Q: What does PBEsol give for a neutral vacant silicon site in hafnium platinum silicide HfPtSi (space group F-43m) (calculated in a cell of 24 atoms)?
A: The mean outward shift of the defect site's first shell of neighbours is 0.076 Å and the largest shift of a host atom is 0.076 Å.